Task: estimate the PBEsol result for Si substituting for Al (12-fold site) in Ti6Ni7Al16 [Fm-3m] (1 in 16).
Answer: electronic density of states near the Fermi level (within about 0.4 eV) 0.422 states/eV per atom

Q: What does PET-OMAD-S+D3(BJ) (machine-learned potential) give for Ga6Al2TeS5Se2 [Cm]?
A: The G_Hill is 21.51 GPa, the Young's modulus E in the Hill approximation is 54.26 GPa, the maximum phonon frequency at Γ (simulation cell) is 427.2 cm^-1, the AlGa3Te3Se–AlGa3S3Se mixing energy (P3m1 endmembers as reference) is 15.90 meV per atom and the ν (Hill average) is 0.261.

Task: estimate the HISS result for a (110) film of ScRbO2 (≈10-Å-thick layer with the outermost Rb substituted by K, indices in the ordered crystal's lattice basis).
Answer: calculated energy gap 4.68 eV

Task: estimate the PET-OMAD-S (machine-learned potential) result for Sb_Ge (site 3 of 3) in Pt3TaCa2Ge4 [C222] (1-in-12 replacement).
Answer: substitution energy E_sub 0.31 eV